First-principles data

With r2SCAN+rVV10, we obtain for an S atom (in FS; bonded to F, and to 2 Ru of the surface) of reacted SF4 (split into FS (on Ru), F (on Al) and 2 × F (on Al and Ru)) on RuAl(110) (clean surface) (surface coverage 1.00 nm⁻²) (remark: other products may be lower) a bond length S-F of 1.68 Å, a shortest bond length S-Ru (to the surface) of 2.23 Å, a longest bond length S-Ru (to the surface) of 2.27 Å and a height above the adsorbate-free surface's top heavy atom of 1.8 Å.